Calculated properties

With r2SCAN + spin-orbit coupling + Boltzmann transport with a constant mean free path, we obtain for cubic Au1 Li2 Tl1 (F$\bar{4}$3m, #216) (r2SCAN structure) (remark: the same calculation in r2SCAN missed its lab check; the lattice has imaginary phonons at 295 K in one or more functionals) an effective carrier density derived from the magnitude of the averaged Hall coefficient at 295 K of 9.79 ×10²² cm⁻³ and a Hall-effect mobility at 295 K per nm of carrier mean free path of 0.587 cm2/V·s. With LAK on r2SCAN geometries, we obtain for an O atom (bonded to 3 In; 3.20 Å from the defect) at interstitial H (charge +1; as a hydroxyl; nearest metals In at 2.7 Å, In at 2.7 Å, In at 2.8 Å, In at 3.2 Å and Ga at 3.4 Å) in amorphous phase of In-Ga-Zn-O with 2:1:1 cation stoichiometry (remark: such values missed their lab check; a learned potential made the glass) an electric quadrupole coupling constant C_Q of the O-17 nucleus of 3.39 MHz. With DFT-r2SCAN, we obtain for cubic N1 Ti1 (Fm$\bar{3}$m, #225) (in tension along [110], other stresses relaxed) (remark: past the first instability in r2SCAN) a Ti-N bond length (most elongated bond of this type) under a tensile strain of 15% of 2.248 angstrom, a Ti-N bond length (most elongated bond of this type) under a tensile strain of 17.5% of 2.275 angstrom, a Ti-N bond length (most elongated bond of this type) under a tensile strain of 20% of 2.301 angstrom, a Ti-N bond length (most elongated bond of this type) under a tensile strain of 22.5% of 2.326 angstrom, a Ti-N bond length (most elongated bond of this type) under a tensile strain of 25% of 2.354 angstrom and a Ti-N bond length (most elongated bond of this type) under a tensile strain of 27.5% of 2.382 angstrom. With ωB97M-V//ωB97X-D3(BJ), we obtain for the gas-phase dissociative electron attachment e⁻ + WCp(CO)2(NO) → WCp(CO)2 + NO⁻ (remark: not checked against measurements; far from the other functionals; a ground state's spin is unsure) a thermochemical reaction threshold ΔE(0 K) of 3.64 eV. Calculations on the etch step (*O)2Si(OH)2 + HF(g) → (*O)SiF(OH)2 + *OH (HF breaking the Si-O back bond) on OH-terminated a-SiO$_2$, 4.1 OH/nm² (at a site where one Si atom starts bonded to O at 1.60, O at 1.63, O at 1.64, O at 1.64 Å, 1.45 nm² cell) with transition-state theory on r2SCAN+rVV10 (remark: this method missed its lab check on barriers; one patch of a glass that a learned potential made; one site of one small amorphous model; the surface is metastable, as it has a lower form) yield a common logarithm of the reaction frequency per free site in s⁻¹ at 250 °C, gas supplied at 1 Torr of -1.0, a common logarithm of the reaction frequency per free site in s⁻¹ at 600 °C, gas supplied at 1 Torr of 0.5, a log10 of the rate constant (s⁻¹) from the adsorbed state at 25 °C of -4.8, a log10 of the rate constant (s⁻¹) from the adsorbed state at 250 °C of 2.5 and a log10 of the rate constant (s⁻¹) from the adsorbed state at 600 °C of 6.4. Calculations on the solution-phase equilibrium CN⁻ + [Zn(H$_2$O)$_6$]²⁺ ⇌ [Zn(CN)(H$_2$O)$_5$]⁺ + H$_2$O (solvent: water) (ligand, in any protonation state: cyanide) with PBE0-D3(BJ)/SMD//B3LYP-D4 with no outer waters (remark: the same calculation in ωB97M-V/SMD missed its lab check; the method's mean absolute error on like measurements is 8.8 log units) yield a log10 K$_{assoc}$ at T = 25 °C of 11.4. Calculations on gaseous Rh(NH2) (name: amidorhodium) with PBE0-D3(BJ)//ωB97X-D3(BJ) (remark: not checked against measurements) yield a vertical ionization potential of 7.40 eV, an ionization energy (adiabatic) of 7.41 eV, an E(neutral) − E(anion) with both at the neutral equilibrium geometry of 0.66 eV and an adiabatic electron affinity (AEA) of 0.74 eV. With RPBE//rev-vdW-DF2, we obtain for Ni(CH3N(CH3)CH2CHN(CH3)CH3) adsorbed on Ni/Si-terminated NiSi(010) (axes b < a < c) (remark: the same calculation in rev-vdW-DF2 missed its lab check) an energy of formation from Ni(s), CH$_4$(g), NH$_3$(g) and H$_2$(g) of 6.83 eV. Calculations on an O atom (bonded to 1 In and 2 Ga; 2.22 Å from the defect) at interstitial H (charge -1; as a hydroxyl; nearest metals Ga at 2.7 Å, In at 2.7 Å, In at 2.8 Å, In at 2.9 Å and In at 3.1 Å) in amorphous phase of In-Ga-Zn-O with 2:2:1 cation stoichiometry with DFT-r2SCAN (remark: such values missed their lab check; a learned potential made the glass; metals trap two of the electrons, and in HSE06 such forms are almost never as stable as charge +1) yield an electric quadrupole coupling constant C_Q of the O-17 nucleus of 5.22 MHz and an asymmetry parameter η of the electric field gradient tensor of 0.18. Calculations on the initial uptake of HfCl4 after the inhibitor (dimethylamino)trimethylsilane (100 Pa; a layer with a one-molecule gap in each cell wherever it stays) on Si(100)-(2×1):H with one H per dimer atom versus amorphous SiO$_2$ with 4.1 OH nm⁻² (precursor at 10 Pa) with transition-state theory on ωB97M-V//r2SCAN+rVV10 (no better than guessing on published processes) (remark: r2SCAN+rVV10 missed its lab check on sticking probabilities; first steps on ideal surfaces, not a film's selectivity; one patch of a glass that a learned potential made; the limits are for a further step that takes 1 s or no time; the slab has a lower form; this approach missed its lab check on selectivity; uptake on SiO2 may be too high) yield a lower bound of the common logarithm of the H-terminated Si to SiO$_2$ uptake-rate ratio at T = 150 °C of -19.0, a lower bound of the common logarithm of the H-terminated Si to SiO$_2$ uptake-rate ratio at T = 250 °C of -15.4, a high end of the range of log10(rate of uptake on Si with H termination / rate on SiO$_2$) at 150 °C of -12.1 and a high end of the range of log10(rate of uptake on Si with H termination / rate on SiO$_2$) at 250 °C of -9.8. Calculations on the gas-phase dissociative ionization e⁻ + SnMe(NH2) → Sn(NH2) + CH3⁺ + 2 e⁻ with CCSD(T)//ωB97X-D3(BJ) (remark: not checked against measurements) yield a thermochemical reaction threshold ΔE(0 K) of 12.27 eV. Calculations on the Ge$_{Si}$-O$_{i}$ associate in Si-I (charge 0, C1 but nearly Cs symmetry, atom: the defect's O, with 2 Si as neighbours) with DFT-r2SCAN yield a maximum eigenvalue of the atom's 3×3 on-site Hessian block (all other atoms frozen) of 63.5 eV/Å², an on-site force constant along the intermediate principal axis (all other atoms fixed) of 1.64 eV/Å² and a minimum principal value of the onsite force-constant tensor Φ$_{ii}$ (all other atoms clamped) of 0.90 eV/Å².